Within r2SCAN, MgCdZnO3 in Cmc21 is found to have a computed energy gap of 1.36 eV.

Within rev-vdW-DF2, the (001) facet of orthorhombic platinum monosilicide in Pnma (film 8.9 angstroms in thickness) (remark: doubtful) is found to have a density of states within about 0.2 eV of the Fermi energy of 0.426 states/eV per atom.

A neutral K vacancy (10-fold site) in K4ZnAs2 in R-3m (28-atom cell) was studied in PBEsol, where its average outward breathing displacement of the defect's nearest neighbours equals -0.112 angstrom and its largest displacement of a host atom equals 0.372 angstrom.

Within r2SCAN+D3(BJ), the (0001) facet of elemental sodium (Na) in P63/mmc (film 9.3 angstroms in thickness) is found to have a density of states within about 0.2 eV of the Fermi energy of 0.475 states/eV per atom.

Ta2WRu in P4/mmm was studied in PBEsol, where its formation enthalpy equals -0.27 eV per atom.

Within PBE, HfO6PbSrTi in Pmmm is found to have a hole effective mass (harmonic mean over directions) of 0.512 m0.

Within LDA, a sheet of WMoS3Se in Cm (1 layer) (remark: doubtful) is found to have an ionization potential of 6.13 eV.

Within PBEsol, cesium monosilicide (CsSi) in Cmcm is found to have a lattice parameter a of 5.586 angstrom, a b-axis length of 13.37 angstrom, a lattice parameter c of 3.897 angstrom, a D_calc of 3.674 g/cm^3, an avg. NN distance rNN of 3.010 angstrom and a smallest interatomic separation of 2.346 angstrom.

Within PBE, the (100) facet of β-NaFeO2-type zinc germanium dinitride (film 5.4 angstroms in thickness) is found to have an ionization potential of 5.46 eV.

An As_Se center (site 1 of 3) in HfSSe3Sn in P3m1 (substitution level 1/12) was studied in HSE06 (remark: doubtful), where its net magnetic moment of the simulation cell (spin only) equals 0.000 Bohr magnetons and its maximum local spin moment equals 0.000 Bohr magnetons.

Within SevenNet-l3i5 (machine-learned potential), Sn2CSi in P3m1 is found to have a V/N of 21.8 Å^3/atom.

C15 Rh2Y was studied in PBE, where its density of states within about 0.4 eV of the Fermi energy equals 0.688 states/eV per atom.